Simulation summary

## Mg2Rh3Sn2 (R3m)
r2SCAN meta-GGA results
imaginary part of the interband dielectric function at 3 eV: 7.6
imaginary part of the interband dielectric function at 5 eV: 7.2

## La3IrGa3Si2 (P-62m)
r2SCAN meta-GGA results
imaginary part of the interband dielectric function at 0.5 eV: 6.5
imaginary part of the interband dielectric function at 0.75 eV: 13
imaginary part of the interband dielectric function at 1 eV: 16
imaginary part of the interband dielectric function at 1.25 eV: 24
imaginary part of the interband dielectric function at 1.5 eV: 29
imaginary part of the interband dielectric function at 2 eV: 25

## cubic MgAu2In (Fm-3m, cubic)
r2SCAN meta-GGA results
imaginary part of the interband dielectric function at 0.5 eV: 27
imaginary part of the interband dielectric function at 0.75 eV: 46
imaginary part of the interband dielectric function at 1 eV: 32
imaginary part of the interband dielectric function at 1.25 eV: 40
imaginary part of the interband dielectric function at 1.5 eV: 39
imaginary part of the interband dielectric function at 2 eV: 18

## tetragonal MgFeP (P4/nmm, tetragonal)
r2SCAN meta-GGA results
imaginary part of the interband dielectric function at 0.5 eV: 9.5
imaginary part of the interband dielectric function at 0.75 eV: 7.9
imaginary part of the interband dielectric function at 1 eV: 6.0
imaginary part of the interband dielectric function at 1.25 eV: 7.1
imaginary part of the interband dielectric function at 1.5 eV: 9.1
imaginary part of the interband dielectric function at 2 eV: 16

## tetragonal NbCr2Ni9 (P4/mmm, tetragonal)
r2SCAN meta-GGA results
imaginary part of the interband dielectric function at 3 eV: 21
imaginary part of the interband dielectric function at 5 eV: 7.5

## C1b MnAuSn
r2SCAN meta-GGA results
imaginary part of the interband dielectric function at 0.5 eV: 14
imaginary part of the interband dielectric function at 0.75 eV: 24
imaginary part of the interband dielectric function at 1 eV: 19
imaginary part of the interband dielectric function at 1.25 eV: 8.6
imaginary part of the interband dielectric function at 1.5 eV: 5.7
imaginary part of the interband dielectric function at 2 eV: 9.3

## tetragonal TiMoSn4 (I4/mcm, tetragonal)
r2SCAN meta-GGA results
imaginary part of the interband dielectric function at 0.5 eV: 28
imaginary part of the interband dielectric function at 0.75 eV: 40
imaginary part of the interband dielectric function at 1 eV: 45
imaginary part of the interband dielectric function at 1.25 eV: 35
imaginary part of the interband dielectric function at 1.5 eV: 26
imaginary part of the interband dielectric function at 2 eV: 21

## cubic ScCoCuIn (F-43m, cubic)
r2SCAN meta-GGA results
imaginary part of the interband dielectric function at 0.5 eV: 42
imaginary part of the interband dielectric function at 0.75 eV: 53
imaginary part of the interband dielectric function at 1 eV: 41
imaginary part of the interband dielectric function at 1.25 eV: 25
imaginary part of the interband dielectric function at 1.5 eV: 17
imaginary part of the interband dielectric function at 2 eV: 13